| Crystal | Symmetry | System | Functional | Remark | Result |
|---|---|---|---|---|---|
| Zr2Ge | - | thin (100)-oriented layer, ca. 8 Å thick, outermost germanium exchanged for antimony | HSEsol | - | calculated E_gap 0.0 eV |
| cubic AlTi7 | Fm-3m | Ga-on-Al substitution, sublattice concentration 1/4 | LDA | doubtful: it includes the strain energy of another functional's geometry | substitution energy E_sub -0.3 eV |
| WMo2Ge4Si2 | Fmm2 | (110) surface, 8.0 Å film | r²SCAN | - | work function Φ 4.8 eV |
| hexagonal SnPt3 | P63/mmc | - | MS-PBEl | - | near-Fermi-level density of states (DOS, window half-width ≈ 0.2 eV) 0.609 states/eV per atom |